With HSE03, we obtain for ScNb4Cu in P4/mmm (same cell size and shape as ScZr4Cu) an electronic density of states near the Fermi level (within about 0.2 eV) of 1.295 states/eV per atom. With LDA, we obtain for Si5C in I-4m2 (under biaxial strain of +0.75% in the (001) plane) an electronic density of states near the Fermi level (within about 0.2 eV) of 0.048 states/eV per atom. With PBEsol+D3(BJ), we obtain for Al4N2PAs in R3m an electronic density of states near the Fermi level (within about 0.2 eV) of 0.092 states/eV per atom. Calculations on SrNi3ZnAl in P2/m with HSE12s+SOC yield an electronic density of states near the Fermi level (within about 0.2 eV) of 0.406 states/eV per atom. Calculations on In4BiSb2Se in I-42m (+2% biaxial strain in the (100) plane) with r2SCAN+D4 yield an electronic density of states near the Fermi level (within about 0.2 eV) of 0.258 states/eV per atom, a strain-induced change in total energy of 3.537 meV per atom and an average in-plane stress (tensile positive) of 0.788 GPa. Calculations on Y2AuCu in Amm2 with PBEsol yield an electronic density of states near the Fermi level (within about 0.2 eV) of 0.797 states/eV per atom, an average band velocity magnitude at EF of 3.259 10⁵ m/s, a GH of 16.82 GPa, an E_Hill of 47.25 GPa, a Drude plasma energy ħω_p averaged over directions of 3.705 eV and a (ρλ)_avg over directions of 15.12 10⁻¹⁶ Ω m². With HSE06, we obtain for Y2Zn2Te in P-6m2 an electronic density of states near the Fermi level (within about 0.2 eV) of 0.435 states/eV per atom. With PBEsol, we obtain for B4N2PAs in P3m1 (strained +2.25% in shear between [11-20] and [0001]) an electronic density of states near the Fermi level (within about 0.2 eV) of 0.086 states/eV per atom, a strain-induced change in total energy of 2.087 meV per atom and a shearing stress of 3.250 GPa. With PBEsol, we obtain for NbAsP in P4/nmm (same cell size and shape as HfAsP) an electronic density of states near the Fermi level (within about 0.2 eV) of 0.434 states/eV per atom, a Drude plasma energy ħω_p averaged over directions of 4.443 eV, a Drude ħω_p (ab-plane component) of 4.928 eV, an unscreened plasma frequency along c of 3.263 eV, a (ρλ)_avg over directions of 13.97 10⁻¹⁶ Ω m² and a basal-plane resistivity scaling figure of merit (ρ0λ) of 11.52 10⁻¹⁶ Ω m². Calculations on CoAu5 in Cmmm with HISS (remark: not the ground state) yield an electronic density of states near the Fermi level (within about 0.2 eV) of 0.210 states/eV per atom, a spin polarisation of the electronic states near the Fermi level of -4.89 % and a largest atomic spin magnetic moment of 2.039 μB. With r2SCAN, we obtain for Ru3Al5 in Amm2 (same cell size and shape as Ag3Al5) an electronic density of states near the Fermi level (within about 0.2 eV) of 0.701 states/eV per atom. Calculations on cobalt diboride (CoB2) in Pmmn with HSE06 yield an electronic density of states near the Fermi level (within about 0.2 eV) of 0.427 states/eV per atom. Calculations on InAl3N3As in P3m1 with HSE06 yield an electronic density of states near the Fermi level (within about 0.2 eV) of 0.070 states/eV per atom. Calculations on Ca2Co2BSi in Immm (-3% biaxial strain in the (100) plane) with HISS yield an electronic density of states near the Fermi level (within about 0.2 eV) of 0.249 states/eV per atom and an average in-plane stress (tensile positive) of -5.690 GPa. Calculations on TaW2MoN4 in Amm2 with HSE12s yield an electronic density of states near the Fermi level (within about 0.2 eV) of 0.304 states/eV per atom. Calculations on VFe2Si in Fm-3m (external pressure of 7.5 GPa) with PBEsol yield an electronic density of states near the Fermi level (within about 0.2 eV) of 0.963 states/eV per atom, an average band velocity magnitude at EF of 1.670 10⁵ m/s, a spin polarisation of the electronic states near the Fermi level of 76.34 % and a largest atomic spin magnetic moment of 0.430 μB. Calculations on Ni2In3 in P-3m1 with AM05 yield an electronic density of states near the Fermi level (within about 0.2 eV) of 0.338 states/eV per atom. Calculations on ScZn5 in F-43m with PBEsol+SOC yield an electronic density of states near the Fermi level (within about 0.2 eV) of 0.434 states/eV per atom. With HISS, we obtain for La2PtGa3 in Imm2 an electronic density of states near the Fermi level (within about 0.2 eV) of 0.523 states/eV per atom. Calculations on RuTi3CN in Amm2 (same cell size and shape as HfTi3CN) with r2SCAN yield an electronic density of states near the Fermi level (within about 0.2 eV) of 0.600 states/eV per atom. Calculations on Y2CuAgSn in Amm2 with PBEsol yield an electronic density of states near the Fermi level (within about 0.2 eV) of 0.715 states/eV per atom, a GH of 32.05 GPa, an E_Hill of 84.63 GPa, a VRH Poisson's ratio of 0.320, a polycrystalline P-wave velocity of 4.116 km/s and a speed of sound (shear waves, polycrystal) of 2.116 km/s. Calculations on HfRuNiSi2 in I-4m2 with HSE06 yield an electronic density of states near the Fermi level (within about 0.2 eV) of 0.322 states/eV per atom. Calculations on A15 niobium-germanium in Pm-3n (+0.75% [110] uniaxial strain) with r2SCAN+SOC yield an electronic density of states near the Fermi level (within about 0.2 eV) of 1.304 states/eV per atom and a uniaxial stress (tension positive) of 0.771 GPa. With SCAN+rVV10, we obtain for ZrPtGe in P-62m an electronic density of states near the Fermi level (within about 0.2 eV) of 0.369 states/eV per atom. With HSE06+D3(BJ), we obtain for HfZrTiTeSe5 in P1 (on the lattice of HfZrTiTeS5) an electronic density of states near the Fermi level (within about 0.2 eV) of 0.097 states/eV per atom. With r2SCAN, we obtain for TiWMoIr in F-43m an electronic density of states near the Fermi level (within about 0.2 eV) of 0.683 states/eV per atom, an average band velocity magnitude at EF of 3.763 10⁵ m/s, a Drude plasma energy ħω_p averaged over directions of 4.251 eV and a (ρλ)_avg over directions of 11.50 10⁻¹⁶ Ω m². Calculations on Mo2Ta2C3 in C2/m with r2SCAN yield an electronic density of states near the Fermi level (within about 0.2 eV) of 0.392 states/eV per atom. Calculations on HfTaSi in Fmmm with r2SCAN yield an electronic density of states near the Fermi level (within about 0.2 eV) of 0.520 states/eV per atom, a Drude plasma energy ħω_p averaged over directions of 4.043 eV, a (ρλ)_avg over directions of 14.69 10⁻¹⁶ Ω m² and a structural energy difference relative to the P4/nmm form of 0.54 meV per atom. Calculations on Pd3FeZn2 in P4/mmm with HSEsol (remark: doubtful: the run may have ended in a false, metastable or unconverged electronic or spin state) yield an electronic density of states near the Fermi level (within about 0.2 eV) of 0.225 states/eV per atom and a spin polarisation of the electronic states near the Fermi level of -22.11 %. Calculations on 1T-VSe2 in P-3m1 (+1.6% biaxial strain in the (0001) plane) with SCAN yield an electronic density of states near the Fermi level (within about 0.2 eV) of 0.542 states/eV per atom, an average band velocity magnitude at EF of 1.891 10⁵ m/s, a spin polarisation of the electronic states near the Fermi level of 83.74 % and a largest atomic spin magnetic moment of 1.381 μB. Calculations on PtGe2 in Fm-3m (on the lattice of PtSn2) with PBEsol yield an electronic density of states near the Fermi level (within about 0.2 eV) of 0.543 states/eV per atom and an average band velocity magnitude at EF of 7.036 10⁵ m/s. With HSE06, we obtain for Co2PdAl3 in P4/mmm an electronic density of states near the Fermi level (within about 0.2 eV) of 0.152 states/eV per atom, a GH of 113.4 GPa, an E_Hill of 283.3 GPa, a single-crystal elastic constant C11 of 369.5 GPa, a single-crystal elastic constant C12 of 69.64 GPa and a single-crystal elastic constant C13 of 135.6 GPa.